First-principles data

gas-phase reaction ZrCl2 → ZrCl + Cl / ωB97M(2)//PBE0-D3(BJ) (remark: not checked against measurements; a ground state's spin is unsure; spin-orbit coupling is treated only roughly) / enthalpy of bond dissociation at 298 K 526.7 kJ mol⁻¹
interstitial H defect in the near-interface region of model 2 of the SiO₂/Si(001) stack, 0.4 Å into the Si from interface 2, bonded to 2 Si at charge +1, bonded to 1 Si at charge -1, Fermi level at the VBM of Si, against H2 molecules / DFT-HSE06 (remark: one site in one model; its depth differs with its charge; not checked against measurements) / E_form(q = +1) 0.30 eV
slab of Si(110) whose top-layer atoms are each capped with one H, etch step (*Si)SiF3 + HF(g) + NH3(g) → *SiH + NH3(g) + SiF4(g) (HF breaking the last Si-Si back bond, with NH3 as the proton's relay; once the site has reacted with 2 HF), simulation cell of 1.25 nm² / HSE06-D3(BJ)//r²SCAN+rVV10 with a CCSD(T) cluster correction (remark: not checked against measurements; may include the relief of strain in an etched pit) / reaction energy ΔEr (free reactants → free products) -2.66 eV / energy change on forming the adsorbed products from the separated reactants -3.07 eV / total desorption energy of the two gaseous products 0.41 eV
rutile TiO2 with 2 Al for Ti and 1 O vacancy in 16 formula units, lowest arrangement found, (001) film at -1% biaxial strain, space group Fmm2, the ideal rutile cell's axes a ≤ b / PBEsol on r²SCAN+rVV10 geometries (remark: not checked against measurements; the rutile cell can't hold a distortion that may lower it) / mean O Born charge Z* parallel to a -2.77 e / average Born dynamical charge of O along b -2.77 e / mean Born effective charge Z*cc of O -3.43 e
H⁺ release from aqueous [P(OH)₄]⁺ to form dissolved [PO(OH)₃] / r²SCAN-D4/SMD//B3LYP-D4 with no outer waters and a literature proton hydration energy (remark: the same calculation in ωB97M-V/SMD missed its lab check; the method's mean absolute error on like measurements is 4.0 log units) / pKa (25 °C) -10.7
antipolar orthorhombic Pbca HfO₂ with a scandium cation fraction of 6.25% and a compensating oxygen-vacancy concentration of 1.56% of O sites, zero stress, one Hf₃₀Sc₂O₆₃ special quasirandom structure (SQS) / HSE06 on r²SCAN+rVV10 geometries (remark: not checked against measurements) / relative energy (polar Pca2_1 phase = 0) -9.8 meV per formula unit
InGaZnO₄ (P2/m), Zn antisite on the Ga site complexed with Li substituting for Zn, ordered cation arrangement, most stable geometry at each charge q / DFT-HSE06 (remark: the supercell may bias an open shell's anisotropy; not checked against measurements) / ΔE^f (q = -1, EF = Ev, hydrostatic, ΔV/V0 = -1.5%) 17 meV / ΔE^f (q = -1, EF = Ev, hydrostatic, ΔV/V0 = +1.5%) -31 meV / E_form(ε_biax = -2%) − E_form(ε_biax = 0), (001) plane, q = -1, EF = EV 84 meV / E_form(ε_biax = +2%) − E_form(ε_biax = 0), (001) plane, q = -1, EF = EV -76 meV / change in defect formation energy at -1% strain under uniaxial stress along [100], charge state -1, Fermi level at the VBM 6 meV / change in defect formation energy at +1% strain under uniaxial stress along [100], charge state -1, Fermi level at the VBM -7 meV
gaseous SiI(NMe2), name: (dimethylamido)iodosilicon / binary-encounter-Bethe (BEB) theory on Hartree-Fock orbitals with an ωB97M-V threshold (remark: not checked against measurements) / kiz (Maxwellian, Te = 2 eV) 8.6e-16 m³/s / kiz (Maxwellian, Te = 3 eV) 5.6e-15 m³/s / kiz (Maxwellian, Te = 5 eV) 3e-14 m³/s / kiz (Maxwellian, Te = 10 eV) 1.3e-13 m³/s
SiGe (space group F-43m) doped with Sb to 1.5×10²¹ cm⁻³ (6.25% substitution of Ge), ordered alloy, neutral dopants in a periodic supercell, undoped r2SCAN lattice parameters, without SOC / TASK on r²SCAN geometries (remark: the same calculation in HSE06 missed its lab check; the sampled k-points may miss some valleys) / EF relative to the VB edge 1.423 eV / electron Drude effective mass 0.380 m0 / ωp (unscreened) 2.31 eV
gaseous SiH2(OH)2, name: dihydroxysilane / binary-encounter-Bethe (BEB) theory on Hartree-Fock orbitals with an ωB97M-V threshold (remark: not checked against measurements) / kiz (Maxwellian, Te = 2 eV) 6.6e-17 m³/s / kiz (Maxwellian, Te = 3 eV) 7.4e-16 m³/s / kiz (Maxwellian, Te = 5 eV) 6.2e-15 m³/s / kiz (Maxwellian, Te = 10 eV) 3.9e-14 m³/s
F-decorated Σ3 (111)[11̄0] STGB of BCC Mo, interstitially segregated, 1.45 solute atoms per square nanometre / PBEsol + Landauer transport (remark: the same calculation in r2SCAN missed its lab check on pure metals' clean boundaries; may not be converged) / excess specific resistance relative to the clean boundary 0.032 fΩ m² / specific resistance (resistance × area) 0.803 fΩ m² / mean electron reflectance 50.1 % / Landauer conductance per unit area 0.6242 ×10¹⁵ S/m²
gaseous Se(OH)(OiPr), name: hydroxo(isopropoxo)selenium / ωB97M-V without VV10//ωB97X-D3(BJ) (remark: not checked against measurements) / α_iso (static, electronic) 11.3 Å³
the gas-phase ion-pair formation e⁻ + TeMe → Te⁻ + CH3⁺ + e⁻ / ωB97M-V//ωB97X-D3(BJ) (remark: not checked against measurements) / thermochemical threshold at 0 K 10.10 eV
sinoite (Si₂N₂O), F substituting for O complexed with F substituting for O, charge state 0 / DFT-r2SCAN / QTAIM charge of a single Si atom 2.9 Å away from the defect centre 3.10 e / N Bader charge (mean of 2 atoms, 3.0 Å from defect centre) -2.30 e / N Bader charge (mean of 2 atoms, 3.1 Å from defect centre) -2.30 e / QTAIM charge of a single N atom 4.4 Å away from the defect centre -2.30 e / QTAIM charge of a single N atom 4.6 Å away from the defect centre -2.30 e / QTAIM charge of a single O atom 4.7 Å away from the defect centre -1.63 e
(010) face of orthorhombic NiSi (Pnma, b shortest), initially bare, with chlorine adsorbed at an areal density of 7.1 atoms nm⁻², surface area of 1.13 nm² per cell / r²SCAN+rVV10 (remark: a rebuilt layer, which a real surface needn't reach; from a provisional projection; the starting surface has a lower form) / bond-averaged ICOHP before surface treatment for the surviving backbonds to Ni and Si of a surface Si atom to which the treatment attaches 1 Cl -2.13 eV / mean ICOHP of the unbroken Si–Ni and Si–Si backbonds after surface modification (surface Si bound to 1 of the added Cl atoms) -2.19 eV
rutile MgF₂, interstitial O / r²SCAN with HSE06 band edges (remark: a lower state may be missing; a charge may not be stable; the carriers may be the host's own) / maximum stable charge state, q_max 2 e
TiH(NH₂)* → TiH* + NH₂* on N/Ti-terminated TiN(100) / rev-vdW-DF2 / stretched Ti-N bond length in the TS geometry (bond breaking) 3.33 Å / rigid-slab imaginary frequency at the first-order saddle point, given as a positive number 94 cm-1 / transition-state net Bader charge of the adsorbate -0.33 e / ZPE correction to the forward barrier -0.01 eV
uncovered (110) face of tungsten, surface W atom (bonded to 10 W, and to N, C and Mo of the adsorbate; 0.1 Å above the adsorbate-free surface's top heavy atom) beside reacted Mo(NMe2)4 (split into C8H22MoN4 (on W) and 2 × H (on W)), θ = 0.88 nm⁻² / r²SCAN+rVV10 (remark: other products may be lower) / smallest bond length d(W–W) 2.74 Å / largest bond length d(W–W) 3.25 Å / length of the W-N bond to the adsorbed species 2.14 Å / length of the W-C bond to the adsorbed species 2.48 Å / length of the W-Mo bond to the adsorbed species 2.60 Å
CHNH* → CH* + NH* on Si-terminated CoSi₂(111) / harmonic transition-state theory on r²SCAN+rVV10//rev-vdW-DF2 (remark: the same calculation in rev-vdW-DF2 missed its lab check on barriers) / 200 °C forward rate constant, log10(k/s⁻¹) -2.6 / 300 °C forward rate constant, log10(k/s⁻¹) 0.2 / 400 °C forward rate constant, log10(k/s⁻¹) 2.2 / log10(k_rev/s⁻¹) at 300 °C, per site at unit coverages 9.2
electron-induced loss of a singly charged sulfur cation from gas-phase MoSF₂ leaving neutral MoF₂ and 2 free electrons / PBE0-D3(BJ)//ωB97X-D3(BJ) (remark: not checked against measurements) / thermochemical threshold at 0 K 14.98 eV
Si-H bond cleavage in SiH(SiH₃)₂-H (Si cluster model) by aqueous HF, explicit solvation by 3 further H2O, 1 mol dm⁻³ etchant, by an associative mechanism / ωB97M-V/C-PCM//B3LYP-D4 (remark: this method missed its lab check; the change with temperature is unreliable) / base-10 logarithm of the per-bond Eyring rate in s⁻¹ at 80 °C and an etchant concentration of 1 mol L⁻¹ -3.0
La-doped wurtzite GaN with La on 16.7% of cation sites, (0001) film, equibiaxial strain +1%, one SQS realization (Ga₄₀La₈N₄₈), lowest unconstrained path found for polarization switching in 48 f.u. / r²SCAN+rVV10 (remark: not checked against measurements) / switching barrier Eb 64.9 meV per formula unit
amorphous oxide with a metal composition of In:Ga:Zn = 2:1:2, O atom (neighbours Ga at 1.86 Å (which has 4 O), Ga at 1.92 Å (5 O), Zn at 1.97 Å (4 O)), pristine, quenched model 1, 1 eV broadening, energies calibrated against the measured ZnO peak / LAK with a full core hole on r²SCAN geometries (remark: such values missed their lab check; a learned potential made the glass) / rising-edge energy at 0.25 Mb in the O K-edge absorption spectrum 532.55 eV / intensity-weighted mean energy of the O K-edge absorption (528–548 eV) 538.66 eV / O K-edge NEXAFS peak energy (sole peak) 535.4 eV
tetragonal P42/nmc HfO₂ with Sc substituting 6.25% of the cation sites and charge-compensating vacancies on 1.56% of the O sites, Hf₃₀Sc₂O₆₃ SQS supercell, one configuration, matched to the polar phase's (111) plane at -2% biaxial strain, own lowest-energy orientation / r²SCAN+rVV10 (remark: the tetragonal cell is distorted, and is tetragonal only on average) / volume per cation 33.07 Å³ / average in-plane normal stress, (σ1 + σ2)/2, tension positive -0.4 GPa
Nb + Te system (two neutral atoms in free space), most stable electronic state found / scalar-relativistic r²SCAN / energy of the highest occupied orbital at an internuclear distance of 2.4 Å -4.47 eV
gas-phase reaction La(NMe2)3 → La(NMe2)2 + NMe2 / PBE0-D3(BJ) / interatomic distance from lanthanum to the nitrogen atom of the leaving ligand in the reactant 2.275 Å / total Mayer-Wiberg bond order to the leaving ligand 0.96 / k_rel (relaxed force constant) of the bond undergoing dissociation 180 N/m / Bader fragment charge of the leaving ligand before dissociation -0.67 e / electronic bond dissociation energy without fragment relaxation 336 kJ mol⁻¹
wurtzite ZnO, (0001) film at -3% biaxial strain / DFT-r2SCAN (remark: not checked against measurements) / unit-cell edge length a 3.138 Å / c lattice parameter 5.365 Å
gas-phase dissociative electron attachment e⁻ + Zr(OiPr)2 → Zr(OiPr) + OiPr⁻ / B2GP-PLYP-D3(BJ)//ωB97X-D3(BJ) (remark: not checked against measurements; a ground state's spin is unsure; spin-contaminated) / thermochemical threshold at 0 K 3.29 eV
Sb₂Te₃ (R3̄m), (0001) face, tetradymite structure, 20.7 Å slab, relaxed in the 1×1 cell, cut between atomic planes 2.98 Å apart, with Te outermost on both sides, for the Sb atom 1.69 Å below the outermost atom / r²SCAN+rVV10 / outward displacement from the ideal bulk position 0.01 Å / in-plane displacement from the bulk position 0.00 Å / Bader charge 0.62 e / d_min(Sb-Te) 2.998 Å
hafnon (HfSiO₄), P substituting for Si, charge 0, spin 1/2, about C2 symmetry, nucleus: O with 1 P at 1.60 Å and 2 Hf at 2.22 to 2.30 Å, 1.6 Å from the atom with the most spin, mean of 2 alike / DFT-HSE06 (remark: this charge is never the stable one) / ¹⁷O Fermi contact term -18.7 MHz / b(¹⁷O) in A∥ = a + 2b -4.18 MHz / ¹⁷O quadrupole coupling constant -5.95 MHz / η 0.41 / Voronoi atomic spin population ρ 0.025 electrons / spin-up minus spin-down s occupation in the atom's PAW sphere 0.002 electrons
amorphous Ga-Zn-O with Ga:Zn = 1:2, O atom (bonded to 1 Ga and 3 Zn; 2.58 Å from the defect) at an O vacancy holding one H (charge -1; as H on metal; the missing O was bonded to 4 Zn; nearest metals Zn at 1.6 Å, Zn at 1.8 Å, Zn at 1.9 Å, Zn at 2.1 Å and Zn at 2.9 Å) / HSE06 on r²SCAN geometries (remark: such values missed their lab check; a learned potential made the glass; it may ionize in a larger cell; metals trap two of the electrons, and in HSE06 such forms are almost never as stable as charge +1) / ¹⁷O quadrupolar coupling constant C_Q -3.42 MHz
clean (111) facet of Ir, reaction MoCl5 → MoCl4* + Cl*, 1.02 nm² slab cell, gas phase at 10 Pa / transition-state theory on optB88-vdW//r²SCAN+rVV10 (remark: r2SCAN+rVV10 missed its lab check on sticking probabilities; the product can fall back, so it assumes a further step that takes 1 s) / log10 of the net rate per site in s⁻¹ at 150 °C, ignoring competing reactions 2.0 / log10 of the net rate per site in s⁻¹ at 250 °C, ignoring competing reactions 1.7 / log10 of the net rate per site in s⁻¹ at 350 °C, ignoring competing reactions 1.5 / log10 of the net rate per site in s⁻¹ at 450 °C, ignoring competing reactions 1.4